Calculated properties

Calculations on LaTaO4 [P2/c] with HSE06, of the electrons alone, at long wavelengths yield a birefringence of 0.109 and an index of refraction of 2.020.

Calculations on Sc2ZrO5 [Cmcm] with HSE06, of the electrons alone, at long wavelengths yield a birefringence of 0.049 and an index of refraction of 1.922.

With HSE06, of the electrons alone, at long wavelengths, we obtain for scandium aluminate [Pnma, no. 62] a birefringence of 0.101 and an index of refraction of 1.814.

Calculations on LaO6ScSrZr [Pc, no. 7] with r2SCAN, of the electrons alone, at long wavelengths yield a birefringence of 0.022 and an index of refraction of 2.101.

Calculations on Al2O5Zr [Cmcm, no. 63] with r2SCAN, of the electrons alone, at long wavelengths yield a birefringence of 0.079 and an index of refraction of 1.855.

With r2SCAN, of the electrons alone, at long wavelengths, we obtain for Ag2Ba3Nd2O5Te2 [Cmc2_1, no. 36] a birefringence of 0.093 and an index of refraction of 2.365.

Calculations on perovskite neodymium gallate with r2SCAN, of the electrons alone, at long wavelengths yield a birefringence of 0.038 and an index of refraction of 2.112.

With HSE06, on the structure from r2SCAN, of the electrons alone, at long wavelengths, we obtain for Gd2HfMgO6 [P2_1/c, no. 14] a birefringence of 0.052.